Simulation summary

crystal & case & theory & remark & unsigned quadrupolar coupling C_Q of the ²H nucleus, average of the 7 sites where its oxygen atom has bonds to 1 Ga and 1 Zn [MHz] & unsigned quadrupolar coupling C_Q of the ²H nucleus, average of the 3 sites where its oxygen atom has bonds to 1 Ga and 2 Zn [MHz] & unsigned quadrupolar coupling C_Q of the ²H nucleus, average of the 5 sites where its oxygen atom has bonds to 2 In and 1 Zn [MHz] & unsigned quadrupolar coupling C_Q of the ²H nucleus, average of the 11 sites where its oxygen atom has bonds to 1 In and 1 Ga [MHz] & size of the quadrupole coupling C_Q of ²H (mean over the 5 sites where its O is bonded to 1 In, 1 Ga and 1 Zn) [MHz] & unsigned quadrupolar coupling C_Q of the ²H nucleus, average of the 3 sites where its oxygen atom has bonds to 1 In and 1 Zn [MHz] \\
\hline
amorphous InGaZnO4 & hydroxyl's H at interstitial H (charge -1; with two electrons trapped on metals) & r2SCAN & such values missed their lab check, which had only other elements; a learned potential made the glass; some sites may ionize in a larger cell; some sites aren't minima in HSE06; most sites include a lasting rearrangement of the glass; most sites are probably less stable than at charge +1 & 0.216 & 0.257 & 0.245 & 0.239 & 0.228 & 0.248 \\